Simulation summary

| Compound | System | Functional | Remark | Core-level Zr 3d binding-energy shift (relative to the mean line inside the orthorhombic Hf0.5Zr0.5O2 without the defect) [eV] | Initial-state part of the Zr 3d shift (relative to the mean line inside the orthorhombic Hf0.5Zr0.5O2 without the defect) [eV] | Final-state (screening) part of the Zr 3d shift (relative to the mean line inside the orthorhombic Hf0.5Zr0.5O2 without the defect) [eV] |
|---|---|---|---|---|---|---|
| orthorhombic Hf0.5Zr0.5O2(100) on amorphous SiO2 | Zr atom (bonded to 7 O at 1.99 to 2.62 Å; 3.3 Å from the defect's centre; 1.5 Å into the orthorhombic Hf0.5Zr0.5O2 from the interface) at an O vacancy with added N (charge +5; 1.0 Å into the amorphous SiO2 from the interface) in a stack | PBEsol ΔSCF on HSE06 geometries | atoms' shifts narrowly missed their lab check; one small model of the interface; the alloy is an ordered stand-in; includes a wider rearrangement of the stack; atoms move off their sites; the passivant doesn't stay bonded at the defect; a final state kept from drawing electrons into an empty level | 1.28 | 1.30 | -0.02 |